Relaxed structures from a DFT study of vanadium (V, which isn't a vacancy) on Ge's site in Ge4Se3S (P-1)

They can include metastable forms and reference structures, such as a clean host or a free molecule. Learned potentials proposed many of the starting structures, and made any amorphous part.

A periodic cell (Ge31S8Se24V, charge +1, net moment 2 μB), relaxed in HSE06:
64
Lattice="-11.7588 0.0165 -0.0215 3.5389 -2.9523 -10.8487 -3.7098 -11.5476 0.0072" pbc="T T T"
Ge -11.772 -13.412 -9.457
Ge -5.869 -13.407 -9.479
Ge -3.514 -10.514 -9.5
Ge -1.089 -7.701 -9.455
Ge -6.962 -7.626 -9.531
Ge -9.335 -10.57 -9.401
Ge -4.493 -4.77 -9.392
Ge 1.385 -4.822 -9.375
Se -8.359 -13.788 -9.162
Se -6.017 -10.882 -9.222
Se -9.468 -8.027 -9.24
Se -3.603 -7.997 -9.209
Se -1.127 -5.173 -9.166
Se -7.023 -5.094 -9.226
Se -2.476 -13.824 -9.083
Se -0.103 -10.924 -9.062
S -3.119 -10.853 -7.114
S -8.875 -10.881 -7.041
Se -6.559 -7.948 -7.018
S -9.934 -5.205 -7.048
S -4.049 -5.127 -7.035
Se -7.568 -2.257 -6.962
Se -1.694 -2.212 -6.957
Se -0.67 -8.067 -6.932
Ge -2.963 -13.205 -6.672
Ge -0.78 -10.56 -6.651
Ge -6.494 -10.492 -6.721
Ge -9.871 -7.622 -6.727
Ge -4.03 -7.535 -6.71
Ge -7.554 -4.837 -6.709
Ge -1.654 -4.774 -6.691
Ge -8.767 -13.281 -6.64
V -8.757 -1.353 -4.771
Ge -11.278 -3.998 -4.177
Ge -10.181 -9.745 -4.149
Ge -7.911 -6.909 -4.118
Ge -2.082 -6.892 -4.078
Ge -5.438 -3.932 -4.092
Ge -3.169 -1.108 -4.068
Se -10.079 -12.275 -3.959
Ge -4.442 -9.686 -4.035
S -8.907 -3.679 -3.961
Se -11.302 -6.532 -3.854
Se -4.374 -12.23 -3.832
S -7.815 -9.316 -3.781
S -2.056 -9.285 -3.787
Se -5.389 -6.486 -3.822
S -3.07 -3.529 -3.76
Se -9.39 -0.72 -2.212
Se -10.757 -9.388 -1.672
Se -11.806 -3.583 -1.684
Se -8.379 -6.427 -1.625
Se -2.482 -6.434 -1.583
Ge -8.554 -3.861 -1.614
Se -6.018 -3.545 -1.626
Se -3.595 -0.67 -1.571
Ge -13.264 -9.85 -1.524
Se -4.907 -9.345 -1.538
Ge -6.129 -1.017 -1.478
Ge -7.437 -9.681 -1.414
Ge -10.87 -6.853 -1.367
Ge -2.584 -3.893 -1.406
Ge -0.009 -1.068 -1.423
Ge -4.989 -6.805 -1.32

A periodic cell (Ge31S8Se24V, net moment 3 μB), relaxed in HSE06:
64
Lattice="-11.7588 0.0165 -0.0215 3.5389 -2.9523 -10.8487 -3.7098 -11.5476 0.0072" pbc="T T T"
Ge -11.764 -13.415 -9.467
Ge -5.856 -13.422 -9.48
Ge -3.514 -10.51 -9.512
Ge -1.079 -7.707 -9.465
Ge -6.961 -7.627 -9.539
Ge -9.336 -10.579 -9.402
Ge -4.482 -4.778 -9.39
Ge 1.393 -4.826 -9.376
Se -6.01 -10.896 -9.211
Se -9.462 -8.04 -9.214
Se -3.594 -7.994 -9.204
Se -7.009 -5.101 -9.198
Se -8.339 -13.799 -9.134
Se -2.466 -13.825 -9.07
Se -0.106 -10.93 -9.052
Se -1.116 -5.182 -9.15
S -3.117 -10.86 -7.121
S -8.87 -10.891 -7.042
Se -6.546 -7.963 -7.03
S -9.932 -5.211 -7.047
S -4.032 -5.141 -7.034
Se -7.574 -2.27 -6.956
Se -1.67 -2.208 -6.953
Se -0.666 -8.087 -6.934
Ge -2.951 -13.207 -6.661
Ge -6.491 -10.495 -6.709
Ge -9.867 -7.626 -6.7
Ge -4.024 -7.545 -6.695
Ge -7.555 -4.84 -6.679
Ge -1.645 -4.774 -6.67
Ge -8.767 -13.285 -6.61
Ge -0.786 -10.572 -6.646
V -8.769 -1.341 -4.774
Ge -10.195 -9.758 -4.151
Ge -11.26 -3.997 -4.185
Ge -6.887 -12.637 -4.079
Ge -4.442 -9.671 -4.051
Ge -7.92 -6.916 -4.116
Ge -2.08 -6.879 -4.096
Ge -5.449 -3.923 -4.093
Se -10.097 -12.269 -3.951
S -8.904 -3.674 -3.952
Se -11.304 -6.523 -3.856
Se -4.382 -12.216 -3.84
S -7.829 -9.32 -3.784
S -2.056 -9.265 -3.792
Se -5.403 -6.478 -3.829
S -3.08 -3.513 -3.763
Se -9.413 -0.705 -2.221
Se -10.77 -9.394 -1.684
Se -11.818 -3.571 -1.711
Se -4.92 -9.322 -1.568
Se -8.379 -6.435 -1.641
Se -2.499 -6.418 -1.61
Ge -8.549 -3.861 -1.579
Se -6.008 -3.555 -1.646
Se -3.599 -0.654 -1.608
Ge -13.278 -9.849 -1.531
Ge -7.446 -9.672 -1.416
Ge -10.869 -6.86 -1.369
Ge -2.584 -3.877 -1.418
Ge -0.019 -1.055 -1.433
Ge -6.137 -1.017 -1.449
Ge -5.001 -6.789 -1.335

A periodic cell (Ge31S8Se24V, charge -1, net moment 2 μB), relaxed in HSE06:
64
Lattice="-11.7588 0.0165 -0.0215 3.5389 -2.9523 -10.8487 -3.7098 -11.5476 0.0072" pbc="T T T"
Ge -11.747 -13.426 -9.451
Ge -3.496 -10.513 -9.461
Ge -6.972 -7.671 -9.526
Ge -5.842 -13.458 -9.441
Ge -9.371 -10.589 -9.363
Ge -1.053 -7.651 -9.41
Ge -4.505 -4.805 -9.415
Ge 1.365 -4.739 -9.347
Se -8.367 -13.815 -9.229
Se -5.999 -10.905 -9.231
Se -9.473 -8.05 -9.198
Se -3.586 -7.985 -9.213
Se -7.029 -5.141 -9.219
Se -1.146 -5.104 -9.171
Se -2.446 -13.753 -8.984
Se -0.125 -10.966 -8.954
S -4.082 -5.139 -7.058
S -8.831 -10.956 -7.04
S -3.171 -10.794 -7.049
Se -6.538 -7.996 -7.033
S -9.936 -5.173 -7.041
Se -7.491 -2.323 -6.968
Se -1.771 -2.191 -6.959
Se -0.677 -8.014 -6.932
Ge -6.461 -10.539 -6.738
Ge -9.945 -7.588 -6.691
Ge -4.022 -7.542 -6.721
Ge -7.538 -4.864 -6.703
Ge -1.694 -4.712 -6.694
Ge -4.929 -1.83 -6.717
Ge -2.799 -13.088 -6.551
Ge -0.86 -10.732 -6.535
V -8.713 -1.367 -4.815
Ge -10.187 -9.775 -4.179
Ge -11.253 -3.989 -4.234
Ge -6.891 -12.633 -4.097
Ge -4.457 -9.664 -4.054
Ge -7.929 -6.92 -4.125
Ge -2.077 -6.878 -4.129
Ge -5.461 -3.918 -4.097
S -8.894 -3.686 -3.96
Se -10.07 -12.28 -3.938
Se -11.301 -6.524 -3.863
Se -4.385 -12.205 -3.843
S -7.821 -9.323 -3.781
S -2.067 -9.262 -3.805
Se -5.414 -6.471 -3.821
S -3.092 -3.509 -3.763
Se -9.4 -0.711 -2.254
Se -10.774 -9.398 -1.706
Se -11.812 -3.567 -1.739
Se -4.916 -9.315 -1.558
Se -8.395 -6.438 -1.646
Se -2.504 -6.415 -1.62
Ge -8.554 -3.863 -1.585
Se -6.012 -3.556 -1.646
Se -3.591 -0.647 -1.615
Ge -13.277 -9.857 -1.548
Ge -7.445 -9.667 -1.414
Ge -10.886 -6.868 -1.377
Ge -2.577 -3.875 -1.421
Ge -0.005 -1.054 -1.447
Ge -6.133 -1.014 -1.438
Ge -5.003 -6.779 -1.329

A periodic cell (Ge31S8Se24V, charge +3), relaxed in HSE06:
64
Lattice="-11.7588 0.0165 -0.0215 3.5389 -2.9523 -10.8487 -3.7098 -11.5476 0.0072" pbc="T T T"
Ge -5.889 -13.461 -9.467
Ge -11.717 -13.434 -9.473
Ge -3.439 -10.611 -9.454
Ge -6.96 -7.675 -9.497
Ge -1.094 -7.696 -9.485
Ge -9.328 -10.561 -9.446
Ge 1.352 -4.819 -9.429
Se -2.481 -13.836 -9.26
Se -0.085 -10.913 -9.254
Se -3.592 -8.062 -9.264
Ge -4.494 -4.836 -9.326
Se -5.957 -10.945 -9.19
Se -9.467 -8.042 -9.218
Se -7.028 -5.152 -9.161
Se -1.165 -5.171 -9.176
Se -8.354 -13.829 -9.063
S -2.97 -10.985 -7.093
S -8.893 -10.898 -7.073
S -9.967 -5.132 -7.114
Se -6.532 -8.02 -7.007
Se -0.652 -8.029 -6.97
S -4.079 -5.213 -6.989
Se -1.691 -2.305 -6.957
Se -7.638 -2.199 -6.974
Ge -12.334 -10.583 -6.803
Ge -4.003 -7.668 -6.774
Ge 0.871 -1.855 -6.804
Ge -8.879 -13.254 -6.681
Ge -6.496 -10.539 -6.74
Ge -9.882 -7.542 -6.733
Ge -7.598 -4.75 -6.722
Ge -1.728 -4.827 -6.747
Ge -1.753 -6.72 -4.578
Ge -3.075 -1.442 -4.517
Ge -5.434 -4.097 -4.28
Ge -4.148 -9.871 -4.191
Ge -7.925 -6.883 -4.195
Ge 0.309 -3.76 -4.052
Ge -10.368 -9.465 -4.034
Se -5.414 -6.587 -3.868
Se -11.152 -6.301 -3.904
S -3.046 -3.735 -3.867
Se -3.947 -12.386 -3.774
Se -10.811 -12.01 -3.799
S -1.709 -9.887 -3.778
S -7.98 -9.28 -3.81
S -9.215 -2.907 -3.749
V -13.17 -12.169 -3.422
Se -2.404 -6.607 -1.891
Se -3.614 -0.732 -1.929
Se -4.819 -9.474 -1.767
Se -6.047 -3.493 -1.81
Se -8.391 -6.244 -1.716
Se -11.933 -3.587 -1.567
Ge -7.366 -9.772 -1.512
Se -10.758 -9.154 -1.544
Ge -8.525 -3.737 -1.508
Ge -6.059 -1.02 -1.453
Ge -13.238 -9.455 -1.437
Ge -4.875 -6.944 -1.406
Ge -2.673 -4.093 -1.438
Ge -10.867 -6.606 -1.34
Ge -0.314 -1.113 -1.243
Se -9.452 -0.611 -1.198

A periodic cell (Ge31S8Se24V, charge +3), relaxed in HSE06:
64
Lattice="-11.7588 0.0165 -0.0215 3.5389 -2.9523 -10.8487 -3.7098 -11.5476 0.0072" pbc="T T T"
Ge -5.909 -13.464 -9.5
Ge -11.746 -13.436 -9.529
Ge -3.464 -10.581 -9.506
Ge -1.092 -7.691 -9.498
Ge -6.986 -7.621 -9.526
Ge -9.304 -10.539 -9.442
Ge -4.538 -4.785 -9.383
Ge 1.345 -4.842 -9.386
Se -2.499 -13.85 -9.266
Se -0.073 -10.913 -9.288
Se -3.592 -8.047 -9.268
Se -5.962 -10.94 -9.201
Se -9.476 -8.017 -9.214
Se -1.169 -5.182 -9.168
Se -8.382 -13.806 -9.095
Se -7.06 -5.116 -9.117
S -2.984 -10.972 -7.157
S -8.878 -10.881 -7.066
S -10.006 -5.119 -7.052
Se -0.654 -8.056 -6.985
Se -6.522 -8.015 -7.038
S -4.068 -5.205 -7.043
Se -1.708 -2.298 -7.005
Se -7.675 -2.162 -7.032
Ge -2.91 -13.384 -6.81
Ge -0.599 -10.612 -6.817
Ge -4.015 -7.628 -6.772
Ge -6.495 -10.533 -6.715
Ge -9.892 -7.544 -6.697
Ge -1.719 -4.826 -6.703
Ge -8.898 -13.261 -6.625
Ge -7.65 -4.691 -6.64
Ge -1.813 -6.872 -4.385
Ge -4.221 -9.859 -4.18
Ge -7.908 -6.886 -4.16
Ge -5.461 -3.957 -4.18
Ge -3.052 -1.257 -4.231
Ge -10.262 -9.591 -4.106
Ge 0.362 -3.808 -4.105
Se -10.482 -12.084 -3.862
Se -5.411 -6.487 -3.869
Se -11.192 -6.374 -3.856
V -13.061 -12.255 -3.756
S -1.799 -9.827 -3.841
S -7.877 -9.279 -3.808
S -3.068 -3.615 -3.8
S -9.111 -3.13 -3.84
Se -4.142 -12.357 -3.73
Se -2.417 -6.542 -1.824
Se -3.587 -0.681 -1.774
Se -4.822 -9.395 -1.727
Se -8.387 -6.311 -1.71
Se -6.045 -3.492 -1.731
Se -10.744 -9.271 -1.616
Ge -8.557 -3.768 -1.551
Se -11.891 -3.59 -1.602
Ge -13.241 -9.695 -1.475
Ge -7.348 -9.701 -1.478
Ge -6.097 -0.979 -1.46
Ge -4.894 -6.877 -1.403
Ge -2.623 -4.035 -1.419
Se -9.457 -0.71 -1.364
Ge -10.866 -6.74 -1.334
Ge -0.241 -1.108 -1.165

A periodic cell (Ge31S8Se24V, charge +1, net moment 2 μB), relaxed in DD-RSH-CAM:
64
Lattice="-11.7588 0.0165 -0.0215 3.5389 -2.9523 -10.8487 -3.7098 -11.5476 0.0072" pbc="T T T"
Ge -11.774 -13.408 -9.487
Ge -5.882 -13.413 -9.499
Ge -3.526 -10.504 -9.512
Ge -1.101 -7.692 -9.482
Ge -6.968 -7.631 -9.543
Ge -9.335 -10.573 -9.41
Ge -4.492 -4.782 -9.403
Ge 1.381 -4.827 -9.388
Se -8.374 -13.795 -9.168
Se -6.033 -10.883 -9.219
Se -9.475 -8.03 -9.235
Se -3.619 -7.983 -9.213
Se -1.14 -5.165 -9.168
Se -7.028 -5.097 -9.235
Se -2.485 -13.823 -9.108
Se -0.11 -10.915 -9.089
S -3.123 -10.851 -7.124
S -9.932 -5.185 -7.05
S -8.884 -10.881 -7.043
Se -6.563 -7.948 -7.024
S -4.059 -5.124 -7.033
Se -7.576 -2.253 -6.969
Se -1.7 -2.201 -6.963
Se -0.676 -8.062 -6.947
Ge -2.971 -13.212 -6.691
Ge -0.779 -10.553 -6.667
Ge -6.5 -10.493 -6.707
Ge -9.871 -7.605 -6.714
Ge -4.034 -7.533 -6.697
Ge -7.548 -4.835 -6.705
Ge -1.664 -4.771 -6.68
Ge -8.769 -13.284 -6.641
V -8.779 -1.341 -4.746
Ge -10.177 -9.752 -4.16
Ge -11.269 -4.011 -4.196
Ge -7.909 -6.925 -4.117
Ge -2.076 -6.902 -4.099
Ge -5.446 -3.922 -4.09
Ge -3.163 -1.106 -4.078
Ge -4.429 -9.682 -4.046
Se -10.075 -12.274 -3.928
Se -11.297 -6.542 -3.852
S -8.906 -3.699 -3.93
Se -4.351 -12.231 -3.836
S -7.81 -9.336 -3.781
S -2.044 -9.293 -3.785
Se -5.389 -6.481 -3.819
S -3.075 -3.527 -3.768
Se -9.4 -0.698 -2.133
Se -10.749 -9.396 -1.665
Se -11.806 -3.585 -1.699
Se -8.362 -6.439 -1.62
Se -2.475 -6.435 -1.6
Ge -8.543 -3.872 -1.57
Se -5.997 -3.57 -1.613
Se -3.563 -0.669 -1.579
Ge -13.262 -9.818 -1.499
Se -4.885 -9.339 -1.546
Ge -7.422 -9.676 -1.404
Ge -10.858 -6.864 -1.359
Ge -2.578 -3.887 -1.412
Ge -0.032 -1.07 -1.402
Ge -6.106 -1.034 -1.431
Ge -4.983 -6.797 -1.312

A periodic cell (Ge31S8Se24V, net moment 3 μB), relaxed in DD-RSH-CAM:
64
Lattice="-11.7588 0.0165 -0.0215 3.5389 -2.9523 -10.8487 -3.7098 -11.5476 0.0072" pbc="T T T"
Ge -6.967 -7.63 -9.558
Ge -11.768 -13.417 -9.494
Ge -5.875 -13.418 -9.505
Ge -3.523 -10.504 -9.529
Ge -1.09 -7.698 -9.49
Ge -9.333 -10.581 -9.416
Ge -4.484 -4.783 -9.406
Ge 1.393 -4.837 -9.39
Se -6.022 -10.891 -9.218
Se -9.47 -8.041 -9.215
Se -3.608 -7.987 -9.208
Se -1.124 -5.174 -9.157
Se -7.017 -5.103 -9.206
Se -8.357 -13.804 -9.139
Se -2.478 -13.832 -9.099
Se -0.11 -10.925 -9.075
S -3.119 -10.857 -7.136
S -8.876 -10.883 -7.046
Se -0.67 -8.068 -6.952
Se -6.548 -7.956 -7.039
S -9.929 -5.196 -7.05
S -4.036 -5.133 -7.037
Se -7.574 -2.257 -6.969
Se -1.684 -2.205 -6.971
Ge -2.963 -13.212 -6.681
Ge -0.782 -10.557 -6.661
Ge -6.495 -10.494 -6.703
Ge -9.868 -7.61 -6.692
Ge -4.024 -7.537 -6.686
Ge -7.551 -4.827 -6.676
Ge -1.649 -4.774 -6.665
Ge -8.772 -13.278 -6.606
V -8.781 -1.342 -4.74
Ge -10.19 -9.757 -4.157
Ge -11.267 -4.005 -4.189
Ge -6.878 -12.646 -4.095
Ge -4.432 -9.68 -4.059
Ge -7.922 -6.929 -4.123
Ge -2.076 -6.892 -4.107
Ge -5.447 -3.922 -4.102
Se -10.083 -12.273 -3.933
S -8.908 -3.7 -3.924
Se -4.365 -12.227 -3.829
S -7.824 -9.334 -3.781
S -2.048 -9.277 -3.78
Se -11.298 -6.534 -3.843
Se -5.403 -6.482 -3.828
S -3.077 -3.521 -3.768
Se -9.405 -0.697 -2.151
Se -10.762 -9.401 -1.675
Se -11.814 -3.574 -1.7
Se -4.906 -9.321 -1.566
Se -8.37 -6.443 -1.638
Se -2.494 -6.42 -1.612
Se -5.997 -3.562 -1.641
Se -3.568 -0.654 -1.612
Ge -13.276 -9.825 -1.495
Ge -8.544 -3.867 -1.549
Ge -7.434 -9.668 -1.403
Ge -2.586 -3.875 -1.416
Ge -0.031 -1.057 -1.4
Ge -6.109 -1.022 -1.425
Ge -10.865 -6.867 -1.346
Ge -4.999 -6.785 -1.323

A periodic cell (Ge31S8Se24V, charge -1, net moment 2 μB), relaxed in DD-RSH-CAM:
64
Lattice="-11.7588 0.0165 -0.0215 3.5389 -2.9523 -10.8487 -3.7098 -11.5476 0.0072" pbc="T T T"
Ge -5.852 -13.454 -9.468
Ge -11.751 -13.425 -9.48
Ge -3.509 -10.501 -9.49
Ge -6.978 -7.67 -9.545
Ge -9.365 -10.593 -9.378
Ge -1.066 -7.643 -9.437
Ge -4.504 -4.812 -9.43
Ge 1.365 -4.753 -9.364
Se -8.38 -13.818 -9.234
Se -6.012 -10.9 -9.24
Se -9.479 -8.055 -9.195
Se -3.599 -7.972 -9.219
Se -7.034 -5.137 -9.23
Se -1.155 -5.097 -9.177
Se -2.463 -13.76 -9.03
Se -0.129 -10.953 -8.989
S -3.166 -10.801 -7.078
S -4.077 -5.131 -7.06
S -8.841 -10.947 -7.04
Se -6.549 -7.997 -7.04
S -9.936 -5.152 -7.043
Se -7.503 -2.31 -6.981
Se -1.773 -2.177 -6.969
Se -0.689 -8 -6.945
Ge -6.467 -10.541 -6.731
Ge -9.945 -7.566 -6.682
Ge -4.031 -7.539 -6.713
Ge -7.534 -4.852 -6.703
Ge -1.692 -4.715 -6.685
Ge -4.94 -1.824 -6.717
Ge -2.851 -13.111 -6.581
Ge -0.85 -10.681 -6.559
V -8.726 -1.363 -4.763
Ge -10.179 -9.775 -4.177
Ge -11.256 -4.002 -4.22
Ge -6.875 -12.646 -4.109
Ge -4.444 -9.671 -4.071
Ge -7.93 -6.925 -4.132
Ge -2.077 -6.898 -4.139
Ge -5.46 -3.915 -4.108
Se -10.052 -12.282 -3.911
Se -11.303 -6.536 -3.854
S -8.896 -3.711 -3.932
Se -4.357 -12.215 -3.838
S -7.814 -9.33 -3.778
S -2.057 -9.283 -3.802
Se -5.41 -6.473 -3.82
S -3.089 -3.524 -3.768
Se -9.396 -0.703 -2.163
Se -10.764 -9.397 -1.693
Se -11.816 -3.575 -1.719
Se -4.901 -9.317 -1.565
Se -8.38 -6.453 -1.634
Se -2.498 -6.409 -1.625
Ge -8.55 -3.877 -1.559
Se -6.001 -3.565 -1.642
Se -3.554 -0.654 -1.613
Ge -13.273 -9.828 -1.515
Ge -7.431 -9.671 -1.401
Ge -10.878 -6.87 -1.354
Ge -2.585 -3.869 -1.412
Ge -0.022 -1.058 -1.411
Ge -6.099 -1.019 -1.41
Ge -4.998 -6.779 -1.318

A periodic cell (Ge31S8Se24V, charge +3), relaxed in DD-RSH-CAM:
64
Lattice="-11.7588 0.0165 -0.0215 3.5389 -2.9523 -10.8487 -3.7098 -11.5476 0.0072" pbc="T T T"
Ge -5.926 -13.463 -9.48
Ge -11.794 -13.419 -9.548
Ge -3.488 -10.572 -9.48
Ge -9.351 -10.529 -9.467
Ge -1.152 -7.657 -9.502
Ge -7.015 -7.636 -9.513
Ge 1.306 -4.8 -9.397
Se -2.553 -13.814 -9.272
Se -0.121 -10.889 -9.307
Se -3.649 -8.027 -9.295
Ge -4.536 -4.799 -9.34
Se -5.992 -10.928 -9.246
Se -9.53 -7.996 -9.246
Se -7.082 -5.119 -9.16
Se -8.402 -13.807 -9.116
Se -1.214 -5.153 -9.142
S -3.017 -10.951 -7.111
S -8.921 -10.857 -7.085
S -10.022 -5.1 -7.073
Se -6.574 -7.99 -7.008
Se -0.683 -8.031 -6.96
S -4.125 -5.164 -6.984
Se -7.704 -2.156 -7.049
Se -1.756 -2.258 -6.946
Ge -2.925 -13.375 -6.78
Ge -0.62 -10.612 -6.813
Ge -4.053 -7.615 -6.772
Ge -6.525 -10.529 -6.738
Ge -9.903 -7.527 -6.716
Ge -1.783 -4.783 -6.663
Ge -7.653 -4.688 -6.673
Ge -8.913 -13.243 -6.639
Ge -1.745 -6.815 -4.541
Ge -4.168 -9.891 -4.183
Ge -7.875 -6.91 -4.183
Ge -3.028 -1.275 -4.23
Ge -10.243 -9.608 -4.117
Ge -5.448 -3.962 -4.148
Ge 0.383 -3.801 -4.083
Se -10.491 -12.123 -3.895
S -7.843 -9.322 -3.852
Se -5.376 -6.512 -3.877
Se -11.128 -6.372 -3.926
S -9.092 -3.122 -3.851
S -1.743 -9.894 -3.843
S -3.043 -3.629 -3.784
Se -4.094 -12.392 -3.706
V -13.05 -12.277 -3.703
Se -2.387 -6.546 -1.83
Se -4.78 -9.416 -1.725
Se -8.35 -6.342 -1.691
Se -6.016 -3.503 -1.667
Se -3.561 -0.694 -1.734
Se -10.69 -9.299 -1.594
Se -11.848 -3.621 -1.554
Ge -13.195 -9.699 -1.471
Ge -7.327 -9.705 -1.517
Ge -8.537 -3.793 -1.541
Ge -6.077 -0.97 -1.485
Ge -4.854 -6.89 -1.414
Ge -10.838 -6.758 -1.376
Ge -2.601 -4.064 -1.399
Se -9.394 -0.719 -1.319
Ge -0.175 -1.137 -1.129

A periodic cell (Ge31S8Se24V, charge +3, net moment 2 μB), relaxed in DD-RSH-CAM with forces of up to 0.11 eV/Å left:
64
Lattice="-11.7588 0.0165 -0.0215 3.5389 -2.9523 -10.8487 -3.7098 -11.5476 0.0072" pbc="T T T"
Ge -5.928 -13.459 -9.485
Ge -11.789 -13.415 -9.54
Ge -3.488 -10.57 -9.478
Ge -9.35 -10.532 -9.453
Ge -1.151 -7.652 -9.506
Ge -7.019 -7.637 -9.506
Ge 1.306 -4.805 -9.396
Se -2.549 -13.812 -9.285
Se -0.121 -10.885 -9.307
Se -3.651 -8.025 -9.295
Ge -4.55 -4.798 -9.345
Se -5.999 -10.92 -9.245
Se -9.53 -8.001 -9.249
Se -1.219 -5.149 -9.161
Se -8.411 -13.804 -9.108
Se -7.093 -5.119 -9.149
S -8.93 -10.863 -7.078
S -3.013 -10.945 -7.103
S -10.021 -5.101 -7.068
Se -6.574 -7.996 -7
Se -0.682 -8.031 -6.962
S -4.123 -5.171 -6.988
Se -7.707 -2.155 -7.041
Se -1.744 -2.247 -6.951
Ge -2.922 -13.371 -6.794
Ge -0.615 -10.605 -6.81
Ge -4.05 -7.615 -6.772
Ge -6.527 -10.539 -6.743
Ge -9.903 -7.529 -6.716
Ge -1.776 -4.778 -6.676
Ge -7.655 -4.694 -6.659
Ge -8.916 -13.252 -6.632
Ge -1.754 -6.808 -4.523
Ge -4.174 -9.881 -4.182
Ge -7.874 -6.918 -4.178
Ge -3.047 -1.268 -4.216
Ge -10.243 -9.615 -4.103
Ge -5.454 -3.97 -4.145
Ge 0.408 -3.803 -4.087
Se -10.437 -12.132 -3.907
S -7.837 -9.323 -3.85
Se -5.372 -6.52 -3.881
Se -11.13 -6.385 -3.914
S -9.059 -3.178 -3.865
V -13.024 -12.27 -3.751
S -1.751 -9.851 -3.842
S -3.051 -3.63 -3.797
Se -4.106 -12.388 -3.724
Se -2.383 -6.532 -1.838
Se -4.782 -9.411 -1.721
Se -8.354 -6.352 -1.681
Se -6.017 -3.517 -1.662
Se -3.549 -0.701 -1.719
Se -10.706 -9.313 -1.579
Se -11.845 -3.607 -1.568
Ge -13.219 -9.693 -1.464
Ge -7.329 -9.709 -1.513
Ge -8.543 -3.799 -1.541
Ge -6.074 -0.981 -1.471
Ge -4.85 -6.887 -1.416
Ge -10.836 -6.769 -1.371
Ge -2.602 -4.049 -1.415
Se -9.407 -0.706 -1.312
Ge -0.189 -1.107 -1.152
